DFT results

* Ti2Ga3 (P4/m): DFT-r2SCAN shear modulus of elasticity 80 GPa, E-modulus 196 GPa
* rhombohedral Cs2HfTe3O12 (R-3m, No. 166): DFT-r2SCAN B_0 124 GPa
* monoclinic Zr2PtSi2 (C2/m, No. 12), spin-orbit: if heavy: the bands' velocities (r²SCAN, with PBEsol's spin-orbit correction) Drude plasma energy at the r2SCAN level, with any correction for the spin-orbit interaction 2.75 eV
* stannite Cu2ZnSiTe4 (I-42m): DFT-r2SCAN ε_elec from r2SCAN 11.22
* hexagonal Li2Ni12Si7 (P-6, No. 174): DFT-r2SCAN mean atomic volume 12 Å³/atom
* hexagonal HfReSi (P-62m, No. 189): the Boltzmann equation for a metal (on r²SCAN's electron-phonon coupling, with PBEsol's spin-orbit correction) electron mean free path λ at 300 K (r2SCAN, with any SOC correction) 6.2 nm, resistivity due to phonon scattering at 300 K, calculated with the r2SCAN functional and any correction for spin-orbit interaction 56.81 μΩ·cm, line resistivity at 8 nm linewidth and 300 K (square cross-section, r2SCAN with any spin-orbit coupling correction) 40.7 μΩ·cm, τ_Drude (300 K, r2SCAN, SOC-corrected where applicable) 16.9 fs, resistivity anisotropy ρ_max/ρ_min 3.94, phonon-limited electrical resistivity at 300 K in the lowest-resistivity direction 28.56 μΩ·cm
* cubic PdGeSe (P213, No. 198): r²SCAN+rVV10 net spin moment 0.0 μB/atom
* monoclinic Hg2BeTe3 (Cc, No. 9): r²SCAN+rVV10 mean atomic volume 30 Å³/atom